First-principles data

Calculations on Hf4S5Se3 (space group Pm) with BEEF-vdW yield an average volume per atom of 25.5 Å^3/atom. Calculations on Cs5AuCl4 (space group I4/mmm, No. 139) (with the lattice vectors of Cs5AuBr4) with HISS yield a computed lowest direct bandgap of 3.294 eV. Calculations on Zn2GeTe4 (space group I-42m, No. 121) ([100] axis strained uniaxially by +1.5%) with MACE-MPA-0+D3(BJ) (machine-learned potential) yield a strain-induced change in total energy of 0.378 meV/atom and a tension-positive uniaxial stress of 0.274 GPa. Calculations on orthorhombic LaYO3 (space group Pnma) (+2.4% biaxial strain in the (001) plane) with r²SCAN yield an average volume per atom of 15.7 Å^3/atom. Calculations on In6PSb3As2 (space group C2, No. 5) with DFT-LDA (remark: doubtful: it includes the strain energy of another functional's geometry) yield a formation energy per atom of -0.14 eV atom⁻¹. Calculations on Sc2CaSnO6 (space group R3, No. 146) with TASK yield a computed lowest direct bandgap of 5.449 eV. Calculations on Cd2SeTe (space group P-4m2, No. 115) ([001] axis strained uniaxially by -1.5%) with DFT-LDA yield an average volume per atom of 29.6 Å^3/atom. With GGA-PBEsol, we obtain for Co2HfSi2 (space group I4/mmm, No. 139) (under 6 GPa) an elastic tensor component C33 of 395.8 GPa, an elastic tensor component C44 of 131.9 GPa, a Poisson's ratio (Voigt–Reuss–Hill average) of 0.273, a longitudinal acoustic velocity (polycrystalline average) of 6.553 km/s, a polycrystalline transverse sound velocity of 3.661 km/s and a θD from the mean sound velocity of 521.4 K. With r²SCAN, we obtain for zinc-blende MgSe (space group F-43m) (+2.4% biaxial strain in the (001) plane) (remark: without LO-TO splitting) a maximum zone-center phonon frequency (no LO-TO splitting) of 271 cm-1. Calculations on Au2Cu2SnSb (space group I4mm, No. 107) with MS1 yield a mean density of states in a window of roughly ±0.2 eV centred on EF of 0.295 states/eV per atom. With GGA-PBEsol, we obtain for rock-salt calcium monotelluride (space group Fm-3m, No. 225) a Poisson's ratio (Voigt–Reuss–Hill average) of 0.240, a longitudinal acoustic velocity (polycrystalline average) of 4.092 km/s, a polycrystalline transverse sound velocity of 2.394 km/s and a θD from the mean sound velocity of 251.2 K. With OFR2, we obtain for InPbSb2 (space group R-3m) a formation energy per atom of -0.02 eV atom⁻¹. Calculations on Na3Au2I (space group P4/mmm, No. 123) with SevenNet-0 (machine-learned potential) yield an elastic tensor component C44 of 5.88 GPa, a Poisson's ratio (Voigt–Reuss–Hill average) of 0.325, a longitudinal acoustic velocity (polycrystalline average) of 2.387 km/s, a polycrystalline transverse sound velocity of 1.214 km/s and a θD from the mean sound velocity of 135.6 K. Calculations on LaSc2NO2 (space group P-3m1, No. 164) with MACE-MPA-0 (machine-learned potential) yield a lowest ω_opt(Γ) (< 0 if imaginary) of 113.1 cm-1. Calculations on LiZnBO3 (space group P-1, No. 2) with GGA-PBEsol yield a G_VRH of 30.76 GPa, an E_VRH of 78.92 GPa, a Poisson's ratio (Voigt–Reuss–Hill average) of 0.283, a longitudinal acoustic velocity (polycrystalline average) of 5.272 km/s and a polycrystalline transverse sound velocity of 2.901 km/s. Calculations on Al2N (space group R-3m, No. 166) with rVV10 yield a formation energy per atom of -0.56 eV atom⁻¹.